{"formula": "chlorinated m-HfO2(-111) (2.3 terminal Cl/nm², 6.9 bridging Cl/nm²)", "case": "tetrakis(ethylmethylamido)hafnium adsorbed, A = 1.31 nm² per cell", "xc": "transition-state theory on optB88-vdW//r²SCAN+rVV10", "remark": "not checked against measurements; includes the strain of a crowded layer", "Arrhenius activation energy of molecular desorption at 250 °C [eV]": 0.94, "log10 k_des (k_des in s⁻¹) for desorption of the intact molecule at 150 °C": 7.9, "log10 k_des (k_des in s⁻¹) for desorption of the intact molecule at 250 °C": 10.1, "log10 k_des (k_des in s⁻¹) for desorption of the intact molecule at 350 °C": 11.5, "log10 k_des (k_des in s⁻¹) for desorption of the intact molecule at 450 °C": 12.6}